Calculated properties

Calculations on YHfNi2Al4 (Amm2) with r2SCAN meta-GGA yield an interband contribution to ε$_{2}$ at 3 eV of 12 and an interband contribution to ε$_{2}$ at 5 eV of 10.
Calculations on InNiO$_{3}$ (R3c, rhombohedral) with r²SCAN+U yield a K$_{0}$ of 164 GPa.
With r²SCAN+U, we obtain for CuMg2Co3O8 (R3m) a m$_{n}$* parallel to the (001) plane of 6.3 m_e and an electron effective mass m$_{e}$* along the c direction of 13 m_e.
With r2SCAN meta-GGA, we obtain for CuPd$_{4}$Pt$_{4}$ (I4/mmm, tetragonal) a zz component of the Pd electric-field-gradient tensor in its principal axis system of -3.40 ×10²¹ V/m², an EFG asymmetry parameter η at the Pd site of 0.70, a magnitude of e²qQ/h at the Pd site of 54.3 MHz, a highest nuclear quadrupole resonance frequency of palladium of 15.1 MHz, a zz component of the Cu electric-field-gradient tensor in its principal axis system of -0.75 ×10²¹ V/m² and an EFG asymmetry parameter η at the Cu site of 0.00.